With r2SCAN meta-GGA, we obtain for NbWMn4 [P-3m1] (+3% biaxial strain in the (0001) plane) a strain normal to the (0001) plane of -2.492 %.

With r2SCAN meta-GGA, we obtain for trigonal V2NiCoSb4 [P-3m1, No. 164] (biaxially strained by +0.75% in the (0001) plane) a strain normal to the (0001) plane of -0.747 %.

With r2SCAN meta-GGA, we obtain for trigonal In3Au4Sb3 [P3m1, No. 156] (biaxially strained by -1% in the (0001) plane) a strain normal to the (0001) plane of 1.186 %.

Calculations on hexagonal NiAgS2 [P63/mmc, No. 194] (biaxially strained by +1.5% in the (0001) plane) with r2SCAN meta-GGA yield a strain normal to the (0001) plane of -0.636 %.

With r2SCAN meta-GGA, we obtain for PdPbI6 [R-3m] (+1.5% biaxial strain in the (0001) plane) a strain normal to the (0001) plane of -0.714 %.

With r²SCAN+rVV10, we obtain for trigonal V2W2STe7 [P3m1, No. 156] (biaxially strained by -1% in the (0001) plane) a strain normal to the (0001) plane of 0.517 %.

Calculations on trigonal AlCo2Si2 [P-3m1, No. 164] (biaxially strained by -2% in the (0001) plane) with r2SCAN meta-GGA yield a strain normal to the (0001) plane of 1.135 %.

Calculations on trigonal ZrTi2Se2Te4 [P3m1, No. 156] (biaxially strained by +0.8% in the (0001) plane) with r²SCAN+rVV10 yield a strain normal to the (0001) plane of -0.513 %.

With r²SCAN+D3(BJ), we obtain for trigonal Pt2TiS5Se [P3m1, No. 156] (biaxially strained by +2% in the (0001) plane) a strain normal to the (0001) plane of -2.699 %.

Calculations on Hf2Zr3N4 [P-3m1] (+1.5% biaxial strain in the (0001) plane) with r2SCAN meta-GGA yield a strain normal to the (0001) plane of -1.071 %.

With r2SCAN meta-GGA, we obtain for trigonal Cu2ThSb2 [P-3m1, No. 164] (biaxially strained by +0.75% in the (0001) plane) a strain normal to the (0001) plane of -0.500 %.

With r2SCAN meta-GGA, we obtain for Sn9Si7 [P3m1] (+1.5% biaxial strain in the (0001) plane) a strain normal to the (0001) plane of -0.644 %.

Calculations on rhombohedral LaBa2SbO6 [R-3, No. 148] (biaxially strained by -1.5% in the (0001) plane) with DFT (PBEsol) yield a strain normal to the (0001) plane of 1.765 %.

With r2SCAN meta-GGA, we obtain for rhombohedral BiRuNaSbO6 [R3, No. 146] (biaxially strained by -1.2% in the (0001) plane) a strain normal to the (0001) plane of 1.403 %.

With DFT (PBEsol), we obtain for trigonal Cu5NiRh4 [P3m1, No. 156] (biaxially strained by -0.5% in the (0001) plane) a strain normal to the (0001) plane of 0.369 %.

With DFT (PBEsol), we obtain for rhombohedral TiIn2RbCl6 [R3, No. 146] (biaxially strained by -1.5% in the (0001) plane) a strain normal to the (0001) plane of 2.862 %.